{"compound": "hydroxylated β-Ga2O3(010), with 5.8 terminal OH and 5.8 bridging OH per nm²", "system": "etch step *Ga + *OH + HF(g) → *Ga-F + H2O(g) (HF turning OH into H2O), 1.37 nm² surface cell", "method": "RPBE//r2SCAN+rVV10", "remark": "not checked against measurements", "pre-reaction adsorption energy (negative = favorable) [eV]": -0.54, "reaction energy from separated reactants to separated products [eV]": -0.17, "E(separated products) − E(separated reactants) at the best site found [eV]": -0.51, "energy change on forming the adsorbed products from the separated reactants [eV]": -0.64}
{"compound": "otherwise unpassivated GaN(11-20) surface", "system": "reaction H2(g) + C2H5* → H* + C2H6(g) (exchange with a surface group; the molecule's H atom bonds to the surface group's C atom, and the rest of the molecule stays on the surface) at a surface Ga atom, N-H at a neighbouring site, 1.14 nm² periodic surface cell", "method": "r2SCAN+rVV10", "remark": "not checked against measurements", "adsorption energy prior to reaction, negative for binding [eV]": -0.14, "reaction energy from separated reactants to separated products [eV]": -0.06, "pre-desorption reaction energy, from separated reactants to adsorbed products [eV]": -0.45, "product desorption energy [eV]": 0.39}
{"compound": "amorphous SiO2 with 4.1 OH per nm²", "system": "etch step (*O)Si(OH)3 + HF(g) → *OH + SiF(OH)3(g) (HF breaking the last Si-O back bond; once the site has reacted with 2 H2O), at the Si that starts bonded to O at 1.61, O at 1.61, O at 1.63 and O at 1.65 Å, whose 1.63 Å bond breaks, 1.45 nm² cell", "method": "RPBE//r2SCAN+rVV10", "remark": "not checked against measurements; one patch of a glass that a learned potential made; one site of one small amorphous model; the surface is metastable, as it has a lower form", "pre-reaction adsorption energy (negative = favorable) [eV]": -0.43, "reaction energy from separated reactants to separated products [eV]": -0.53, "energy change on forming the adsorbed products from the separated reactants [eV]": -0.54, "desorption energy of the gas-phase product [eV]": 0.01}
{"compound": "clean Ge(001)-2×1, strained by −3.0% in its plane", "system": "reaction Ge2H6(g) → GeH3* + GeH3* (dissociative adsorption; the two halves go to facing atoms of two dimer rows) at whichever two nearby dimer atoms give the lowest path (bare Ge and bare Ge), 2.41 nm² cell", "method": "r2SCAN+rVV10", "remark": "not checked against measurements", "adsorption energy prior to reaction, negative for binding [eV]": -0.61, "ΔE_rxn from the separated reactants to the product [eV]": -1.48}